[r2SCAN meta-GGA] Y5Cu2In [I4/mcm]: number of electrons per f.u. not assigned to any atom = 0.12
[r2SCAN meta-GGA] Sc3AgGa [Cmcm, no. 63]: number of electrons per f.u. not assigned to any atom = 0.28
[r2SCAN+rVV10] Cs6OBr3 [R-3c, no. 167]: number of electrons per f.u. not assigned to any atom = 0.37
[r2SCAN meta-GGA] BaSrCa2Pt [P4/mmm, no. 123]: number of electrons per f.u. not assigned to any atom = 0.22